Calculated properties

Sc3AsSe2 (C2/m) | r²SCAN (remark: metallic, and in good metals electrons carry most of the heat) | ratio of bulk modulus to shear modulus 1.62 | longitudinal sound velocity 5.63 km s⁻¹ | speed of sound (transverse waves) 3.28 km s⁻¹ | Debye sound velocity vD 3.63 km s⁻¹ | characteristic Debye temperature Θ 395 K | minimum lattice thermal conductivity κ_min 0.91 W/mK
tetragonal perovskite BiCoO3 | r2SCAN+U | ratio of bulk modulus to shear modulus 2.27 | longitudinal sound velocity 4.21 km s⁻¹ | speed of sound (transverse waves) 2.22 km s⁻¹ | Debye sound velocity vD 2.48 km s⁻¹ | characteristic Debye temperature Θ 313 K | minimum lattice thermal conductivity κ_min 0.86 W/mK